r²SCAN, for the best-conducting or the mean polarisation predicts that C1 O3 Ti4 [Pm$\bar{3}$m, #221] (remark: above a zero of ε1 at 3.41 eV that is too damped to count) has a lowest plasmon energy for the most conductive or the average polarisation of 13.21 eV.

PBEsol predicts that Sc$_2$NbMo$_2$C$_4$H [R3m, #160] has a modulus of elasticity in shear of 147 GPa and a Young's modulus E of 366 GPa.

r2SCAN gives Co2 Fe2 S2 Sb5 Sc2 Sr2 Ta3 [I$\bar{4}$m2, #119] an average volume per atom of 21 Å3/atom.

r2SCAN gives B2 Nb1 V1 [Amm2, #38] a room-temperature resistivity of 12 micro-ohm cm.

r2SCAN gives B8 Ti5 Zn1 [P$\bar{6}$m2, #187] a theoretical E$_g$ of 0.0 eV.

r2SCAN predicts that the (30$\bar{3}$1) Pd3 V1 surface [P6$_3$/mmc, #194] has a γ$_{surf}$ of 1.8 J/m^2.

r2SCAN gives Mo2 Tc1 W1 [Fm$\bar{3}$m, #225] a bulk modulus B of 295 GPa.

phonons alone in r²SCAN, at 300 K gives N3 O1 Sc4 [Pm$\bar{3}$m, #221] an electron mean free path λ at 300 K (r2SCAN) of 15.5 nm.

r2SCAN gives Ti4NbC3N2 [R-3m] (spin-orbit: if heavy) a logarithmic average phonon frequency ω$_{log}$ of 39.0 meV, a r2SCAN London penetration depth λ$_L$ in the clean limit, including any SOC correction of 46 nm, a ξ$_0$ (clean limit, r2SCAN + any SOC correction) of 337 nm, a relative spread of the superconducting gap over the Fermi surface (r2SCAN, with any SOC correction) of 42 % and a r2SCAN λ⟨ω²⟩ with spin-orbit correction where applied of 1070 meV².

G₀W₀@r²SCAN predicts that Ca1 Mg1 O4 [P2$_1$/c, #14] (gap: G0W0) has a theoretical E$_g$^dir (G0W0, no excitonic effects) of 7.25 eV.

r2SCAN predicts that Li3 Rh3 Si1 Sn2 Zr3 [Imm2, #44] has an electronic dielectric permittivity ε$_{el}$ (r2SCAN meta-GGA) of 16.73.

r2SCAN gives MgTa9MoGa [P3c1] a bulk modulus B of 181 GPa.

r²SCAN+U predicts that Cu1 O1 Tl1 [P2$_1$/m, #11] has a volumetric mass density of 8.07 g/cm3.

As measured, Be2GeO4 (R-3) has a density of 3.868 g/cm³ (R-3). r2SCAN gives phenakite-type Be$_2$GeO$_4$ a volumetric mass density of 3.87 g/cm3, an E$_{hull}$ (compound itself excluded from the hull) of -9 meV/atom and a cohesive energy per atom of 5.72 eV per atom.

r²SCANh gives Mg3ZnSi3As6Te [R3] a theoretical smallest direct gap of 2.27 eV, a theoretical E$_g$ (with SOC) of 2.14 eV, a volumetric mass density of 3.97 g/cm3 and an E$_{hull}$ (compound itself excluded from the hull) of 51 meV/atom.

r2SCAN gives Be10 Sc1 Ti1 [P6/mmm, #191] a modulus of elasticity in shear of 122 GPa and a Young's modulus E of 274 GPa.